Simulation summary

## amorphous Si3N4 surface with 4.3 NH2 nm⁻² and 4.3 NH nm⁻², reaction C4H7O2* + H* → C3H8 + CO2* at a full inhibitor layer of butanoic acid (bound by nPrCOOH + NH2* → C4H7O2* + NH3; 4.3 per nm²), 1.16 nm² cell
r2SCAN+rVV10 results
remark: one patch of a glass that a learned potential made; the slab has a lower form
Bader net atomic charge of the reacting N at the saddle point: -2.13 e
Bader net atomic charge of the reacting H at the saddle point: 0.20 e